With r2SCAN+rVV10, we obtain for the reaction Si-Si + HCl → Si-Cl + H-Si of one molecule with one Si-Si bond in SiOₓ (amorphous, x = 1.75, cell formula Si$_{40}$O$_{70}$) (at one 2.3 Å bond picked for a low product, with the attacked Si bonded to 3 O and 1 Si, and the leaving Si to 3 O and 1 Si at angles of 110°, 110° and 111° to the bond, in the product) (remark: the glass is a bond-switching model) a distance from the attacked Si to the leaving Si of 3.42 Å, a distance from the attacked Si to the molecule's Cl of 2.00 Å, a distance from the molecule's Cl to the transferred H of 4.30 Å and a distance from the leaving Si to the transferred H of 1.43 Å.